Compound, System, Theory, Remark, Result
the reaction NHN* → N2* + H* on Mo(110), -, rev-vdW-DF2, this method missed its lab check, activation barrier from the adsorbed reactant 1.16 eV
SiCl2CH3* → SiClCH3* + Cl* on the Si-terminated C54-TiSi2(111) surface, -, optB88-vdW//rev-vdW-DF2, the same calculation in rev-vdW-DF2 missed its lab check, activation barrier from the adsorbed reactant 0.16 eV
elementary step Nb(CH2)(CH3)2Cl2* + * → Nb(CH3)2Cl2* + CH2* on Si-terminated NbSi2(10-12), -, RPBE//rev-vdW-DF2, "a bond is so stretched that an adsorbate may be little more than its pieces; the barrier may be far too high, as the path may not begin at the reactant's lowest pose", activation barrier from the adsorbed reactant 1.41 eV
reaction Mo((CH3)3CNH)(NH3)* → Mo((CH3)3CNH)(NH2)* + H* on Mo/N-terminated β-Mo2N(001), -, RPBE//rev-vdW-DF2, the program warned about an electronic state, activation barrier from the adsorbed reactant 0.74 eV
"loss of one H atom from adsorbed HCOOH to the Ir(111) surface, leaving COOH* and H*, at a fluorine precoverage of 11.6 atoms per nm²", 1.03 nm² cell, optB88-vdW//rev-vdW-DF2, the same calculation in rev-vdW-DF2 missed its lab check on clean surfaces' barriers, "activation barrier from the adsorbed reactant 0.90 eV; reverse activation barrier from the separately adsorbed products 1.08 eV; energy of the transition state less that on the clean surface, both relative to the gas -0.84 eV"
the reaction CH2NH2* → CH2NH* + H* on W(110), -, r2SCAN+rVV10//rev-vdW-DF2, the same calculation in rev-vdW-DF2 missed its lab check, activation barrier from the adsorbed reactant 0.95 eV
surface reaction CH3CHOH_ads → CH2CHOH_ads + H_ads on single-crystal Ru(0001), -, optB88-vdW//rev-vdW-DF2, the same calculation in rev-vdW-DF2 missed its lab check, activation barrier from the adsorbed reactant 0.54 eV
"SiCl3CH3* → CH3* + SiCl3* step on the Ni-terminated (100) facet of δ-Ni2Si, indexed with b < a < c", -, r2SCAN+rVV10//rev-vdW-DF2, the same calculation in rev-vdW-DF2 missed its lab check, activation barrier from the adsorbed reactant 0.86 eV; energy of the transition state relative to the gas-phase reactant -0.39 eV
the reaction CH2C(O)CHCCHCH* → CH2C(O)CHCCHC* + H* on Rh(111), -, optB88-vdW//rev-vdW-DF2, the same calculation in rev-vdW-DF2 missed its lab check, activation barrier from the adsorbed reactant 0.59 eV
reaction Al(CH2CHCH2)(N(CH3)2)2* → Al(CH2CHCH2)(N(CH3)2)* + N(CH3)2* on Al/Ir-terminated IrAl(110), -, r2SCAN+rVV10//rev-vdW-DF2, the same calculation in rev-vdW-DF2 missed its lab check, activation barrier from the adsorbed reactant 1.00 eV; energy of the transition state relative to the gas-phase reactant -2.92 eV
"loss of one Cl atom from adsorbed SiHCl2 to the surface, forming SiHCl* and Cl*, on Si-terminated TaSi2(10-12)", -, rev-vdW-DF2, this method missed its lab check, activation barrier from the adsorbed reactant 0.23 eV
surface reaction CHC* → C2* + H* on the Si-terminated IrSi(011) surface (axes b < a < c), -, optB88-vdW//rev-vdW-DF2, the same calculation in rev-vdW-DF2 missed its lab check, activation barrier from the adsorbed reactant 1.81 eV
"loss of one H atom from adsorbed AlHF2 to the surface, forming AlF2* and H*, on Al-terminated Al3Ti(110)", -, rev-vdW-DF2, this method missed its lab check, activation barrier from the adsorbed reactant 0.36 eV; energy of the transition state relative to the gas-phase reactant -1.50 eV
the reaction AlFI2* → AlI2* + F* on Al/Rh-terminated RhAl(110), -, rev-vdW-DF2, "this method missed its lab check; a bond is so stretched that an adsorbate may be little more than its pieces; only an estimate, as no saddle converged", activation barrier from the adsorbed reactant 1.35 eV
surface reaction SiH2I2_ads → SiH2I_ads + I_ads on single-crystal Cu(111), -, optB88-vdW//rev-vdW-DF2, the same calculation in rev-vdW-DF2 missed its lab check; an adsorbate has partly split; it probably has a faster way to split, activation barrier from the adsorbed reactant 0.02 eV
the reaction COH* → OH* + C* on Si/Ti-terminated Ti5Si3(0001), -, optB88-vdW//rev-vdW-DF2, the same calculation in rev-vdW-DF2 missed its lab check; the program warned about an electronic state; its magnetic state may differ from rev-vdW-DF2's, activation barrier from the adsorbed reactant 0.44 eV